We ran PBEsol on vacancy-ordered double perovskite Cs2SnBr6 (Fm-3m) (remark: doubtful) and found that its hole effective mass (harmonic mean over directions) is 1.123 m_0.
We ran PBEsol on cubic strontium titanium oxide (#221) (remark: doubtful) and found that its hole effective mass (harmonic mean over directions) is 1.126 m_0.